DFT results

magnesium cadmium mercury selenide MgCdHg4Se6 (space group C2), 2 + 2 superlattice / DFT-PBEsol / mean distance from Cd to its 4 nearest neighbours: 2.682 Å / mean distance from Mg to its 4 nearest neighbours: 2.643 Å